Simulation summary

We ran HSE06 on ordered Sn₀.₇₅Ge₀.₂₅O₂ in Immm, orthorhombic and found that its calculated energy band gap is 2.9 eV.

We ran evGW@r²SCAN on AuC₂N₃ in Cmcm, orthorhombic (+2.4% biaxial strain in the (001) plane) and found that its calculated energy band gap is 5.0 eV.

When ordered In₀.₅Ga₀.₅S in P2₁/m, monoclinic (+2.4% biaxial strain in the (010) plane, other dimensions held) is calculated with PBEsol, the calculated energy band gap is 0.8 eV.

When aluminum vanadate in F4̄3m, cubic is calculated with HSE06, the calculated energy band gap is 5.0 eV.

When PdPtCl6 in R-3 is calculated with HSE06, the calculated energy band gap is 0.0 eV.

We ran rSCAN on strontium metasilicate in Pm3̄m, cubic (at 10 GPa) and found that its calculated energy band gap is 4.3 eV.

When Ti₂Cd in C2/m, monoclinic is calculated with PBEsol, the calculated energy band gap is 0.0 eV.

When AgAuPbO₂ in C2/c, monoclinic is calculated with DD-r²SCANH, the calculated energy band gap is 1.9 eV.